1. 4H-SiC (P63mc, no. 186), silicon vacancy, 4H polytype, charge -2, spin 1, on the quasi-cubic site of Si, about Cs symmetry, nucleus: C with 4 Si at 1.87 to 1.91 Å, 2.95 Å from the atom with the most spin, mean of 2 alike: PBEsol on HSE06 geometries (remark: not fully relaxed) ¹³C isotropic hyperfine parameter a_iso 8.92 MHz, ¹³C anisotropic hyperfine parameter b (A∥ = a + 2b) 1.94 MHz, Voronoi atomic spin population ρ 0.037 electrons